[HSE06 ΔSCF on r2SCAN+rVV10 geometries] amorphous HfO₂ with 6.7 F atoms/nm², surface Hf atom (bonded to 5 O and F, and to F of the adsorbate; 3.2 Å below the adsorbate-free surface's top heavy atom) beside reacted F2 (split into 2 × F (on Hf)), adsorbate coverage of 0.84 per nm² (remark: its lab check passed, but had no case like this; one small patch, and a learned potential made the glass; the surface is metastable, as it has a lower form; other products may be lower; less sure for a transition metal in a compound): Hf 4f7/2 BE shift from the substrate signal = 0.34 eV